DFT results

- triclinic In$_5$AlAs$_6$ [P$\bar{1}$], neutral In-on-Al antisite defect, 48-atom cell, from the pure elements: PET-OMAD-S (machine-learned potential) E$_f$ 0.23 eV
- tetragonal Ga$_2$PAs [P$\bar{4}$m2], neutral vacant As site, 32-atom cell, from the pure elements: PBEsol (remark: doubtful) E$_f$ 3.14 eV
- Pd6Cu2Ge [P-62m], neutral O interstitial, 27-atom cell, from the pure elements: HSE06 (remark: doubtful: it includes the strain energy of another functional's geometry) E$_f$ 0.85 eV
- orthorhombic Co$_2$PtNi$_2$Al$_3$ [Cmmm], neutral Ni-on-Pt antisite defect, 32-atom cell, from the pure elements: mBEEF (remark: doubtful: it includes the strain energy of another functional's geometry) E$_f$ 0.53 eV
- tetragonal BaAuIn$_2$Si [I4mm], neutral vacant Ba site, 25-atom cell, from the pure elements: PET-OMat-S (machine-learned potential) E$_f$ 2.83 eV
- Sr3PtIn3Sn2 [P31m], neutral Sn vacancy, 27-atom cell, from the pure elements: WC (remark: doubtful: it includes the strain energy of another functional's geometry) E$_f$ 1.32 eV
- tetragonal Tl$_6$SBr$_4$ [P4/mnc], neutral vacant Br site, 44-atom cell, from the pure elements: vdW-DF3-opt2 (remark: doubtful: it includes the strain energy of another functional's geometry) E$_f$ 3.26 eV
- cubic Ni$_6$In$_2$N [Fm$\bar{3}$m], neutral vacant In site, 36-atom cell, from the pure elements: PBEsol E$_f$ 2.06 eV
- monoclinic SrAg$_9$Zn$_3$ [C2/m], neutral vacant Zn site (10-fold site), 26-atom cell, from the pure elements: r2SCAN+D4 E$_f$ 1.03 eV
- orthorhombic Hf$_3$NbC$_4$ [Cmmm], neutral vacant C site (next to 5 Hf and 1 Nb), 32-atom cell, from the pure elements: r²SCAN E$_f$ 1.54 eV
- hexagonal Ca$_2$Zn$_2$SiGe [P$\bar{6}$m2], neutral vacant Zn site (next to 3 Si), 24-atom cell, from the pure elements: rMS-RPBEl (remark: doubtful: it includes the strain energy of another functional's geometry) E$_f$ 1.38 eV
- monoclinic InGa$_3$P$_3$Sb [Pm], neutral Ga-on-In antisite defect, 32-atom cell, from the pure elements: HSE06 (remark: doubtful: it includes the strain energy of another functional's geometry) E$_f$ -0.46 eV
- monoclinic MgCdSSe [Pm], neutral vacant Cd site (next to 1 S and 3 Se), 32-atom cell, from the pure elements: r²SCAN E$_f$ 3.95 eV
- tetragonal Cs$_2$SrMgBi$_2$ [P$\bar{4}$m2], neutral interstitial Bi, 24-atom cell, from the pure elements: HSE06 (remark: doubtful: it includes the strain energy of another functional's geometry) E$_f$ 0.73 eV
- hexagonal TiNiC [P$\bar{6}$2m], neutral vacant C site (next to 3 Ni and 6 Ti), 27-atom cell, from the pure elements: r²SCAN E$_f$ 2.60 eV
- Mo$_2$SSe$_2$Te, neutral vacant Mo site (next to 2 S, 2 Se and 2 Te) in a sheet, 36-atom cell, from the pure elements: r2SCAN+SOC (remark: doubtful: it includes the strain energy of another functional's geometry) E$_f$ 5.37 eV